According to r2SCAN, MgZr4Ru5 (P4/mmm, No. 123) has an elastic constant (C11) of 335 GPa, an elastic constant (C12) of 101 GPa, an elastic constant (C13) of 91.7 GPa, an elastic constant (C33) of 306 GPa, an elastic constant (C44) of 62.4 GPa and an elastic constant (C66) of 76.5 GPa. At the r2SCAN+U level, K2Co2PdO6 (C2/m) shows a nearest neighbours (Co–O) of 1.94 Å, a nearest neighbours (Pd–O) of 2.01 Å and a nearest neighbours (K–O) of 2.62 Å. According to HSE06, AgNiTe2 (R-3m, No. 166) has a calculated band gap of 0.00 eV. According to r2SCAN, CaBiIn2O6 (R3, No. 146) has an electron mass (in the ab plane) of 0.62 m_e and an electron mass (along c) of 0.83 m_e. At the r2SCAN level, BaPt6Al12 (R-3m, No. 166) shows a permittivity at 633 nm (ε1) of 3.6 and a permittivity at 633 nm (ε2) of 25. At the r2SCAN level, Bi2Au5F21 (P-1, No. 2) shows an energy of formation of -1.60 eV per atom. At the r2SCAN level, Pd5Pt (C2/m, No. 12) shows an elastic constant (C11) of 294 GPa, an elastic constant (C12) of 155 GPa, an elastic constant (C13) of 142 GPa, an elastic constant (C22) of 292 GPa, an elastic constant (C23) of 144 GPa and an elastic constant (C33) of 309 GPa. According to r2SCAN, Y5ScRu6 (Immm, No. 71) has a mean interband ε2 from 800 to 2500 nm of 11. According to r2SCAN, Co3Pt5 (Cmmm, No. 65) has a mean Bader charge (Co) of 0.66 e and a mean Bader charge (Pt) of -0.40 e. According to r2SCAN + SOC, LiAcCd2O4 (Cmcm, No. 63) has a r2SCAN gap with the coupling of 1.92 eV. At the r2SCAN level, ScCoSn3 (Cmmm) shows a density of 6.90 g/cm³. At the r2SCAN level, CsRb2VO4 (Pmn21, No. 31) shows an energy of formation of -2.31 eV per atom.